At the r2SCAN meta-GGA level, orthorhombic hafnium zirconium arsenide HfZr2As3 [Immm] shows a mean Bader charge (Hf) of 1.76 e, a mean Bader charge (Zr) of 1.66 e and a mean Bader charge (As) of -1.69 e.

At the r2SCAN meta-GGA level, rhombohedral C1 N3 S3 Sc8 [R-3m] shows a mean Bader charge (Sc) of 1.61 e, a mean Bader charge (C) of -2.18 e, a mean Bader charge (N) of -2.05 e and a mean Bader charge (S) of -1.52 e.

At the r2SCAN meta-GGA level, orthorhombic O1 Sb1 Sc4 Sn1 [Cmcm] shows a mean Bader charge (Sc) of 1.45 e, a mean Bader charge (Sn) of -2.23 e, a mean Bader charge (Sb) of -2.08 e and a mean Bader charge (O) of -1.51 e.

According to r2SCAN meta-GGA, tetragonal Sc-Co-Sn compound Sc5Co4Sn [P4/mmm] has a mean Bader charge (Sc) of 1.41 e, a mean Bader charge (Co) of -1.48 e and a mean Bader charge (Sn) of -1.14 e.

At the r2SCAN meta-GGA level, YAu2In2 [Pmmn] shows a mean Bader charge (Y) of 1.77 e, a mean Bader charge (Au) of -1.24 e and a mean Bader charge (In) of 0.36 e.

According to r2SCAN meta-GGA, tetragonal Ba-Sr-Ca-Zn compound BaSrCaZn [P4mm] has a mean Bader charge (Ba) of 0.19 e, a mean Bader charge (Sr) of 0.91 e, a mean Bader charge (Ca) of 0.73 e and a mean Bader charge (Zn) of -1.82 e.

At the r²SCAN+rVV10 level, Cs3BiPu2Te6 [C2/m] shows a mean Bader charge (Cs) of 0.75 e, a mean Bader charge (Bi) of 0.91 e, a mean Bader charge (Pu) of 1.63 e and a mean Bader charge (Te) of -1.07 e.

According to r2SCAN meta-GGA, Ti3Ir2Cu [Cmmm] has a mean Bader charge (Ti) of 1.48 e, a mean Bader charge (Ir) of -1.78 e and a mean Bader charge (Cu) of -0.87 e.

At the r2SCAN meta-GGA level, orthorhombic Sr-Mg-Ag compound Sr6MgAg5 [Immm] shows a mean Bader charge (Sr) of 1.26 e, a mean Bader charge (Mg) of -0.59 e and a mean Bader charge (Ag) of -1.39 e.

At the r2SCAN meta-GGA level, orthorhombic La-Rh-Ga compound LaRh2Ga3 [Cmcm] shows a mean Bader charge (La) of 1.49 e, a mean Bader charge (Rh) of -0.88 e and a mean Bader charge (Ga) of 0.09 e.

At the r2SCAN meta-GGA level, tetragonal lanthanum copper aluminum germanide LaCu2AlGe [P4/nmm] shows a mean Bader charge (La) of 1.52 e, a mean Bader charge (Cu) of -0.94 e, a mean Bader charge (Al) of 1.02 e and a mean Bader charge (Ge) of -0.66 e.

According to r2SCAN meta-GGA, Bi2GeO5 [Pnma] has a mean Bader charge (Bi) of 1.99 e, a mean Bader charge (Ge) of 2.46 e and a mean Bader charge (O) of -1.29 e.

At the r²SCAN+rVV10 level, trigonal platinum bismuth telluride Pt3Bi4Te2 [P31m] shows a mean Bader charge (Pt) of -0.77 e, a mean Bader charge (Bi) of 0.53 e and a mean Bader charge (Te) of 0.09 e.

At the r2SCAN meta-GGA level, orthorhombic Zr-Pt-Zn-Al compound Zr3Pt3Zn2Al [Amm2] shows a mean Bader charge (Zr) of 1.75 e, a mean Bader charge (Pt) of -2.33 e, a mean Bader charge (Zn) of 0.00 e and a mean Bader charge (Al) of 1.72 e.

According to r2SCAN meta-GGA, V5W2Mo [I4/mmm] has a mean Bader charge (V) of 0.54 e, a mean Bader charge (W) of -0.88 e and a mean Bader charge (Mo) of -0.92 e.

According to r²SCAN+rVV10, trigonal yttrium scandium carbide YScC [P3m1] has a mean Bader charge (Y) of 1.23 e, a mean Bader charge (Sc) of 1.16 e and a mean Bader charge (C) of -2.39 e.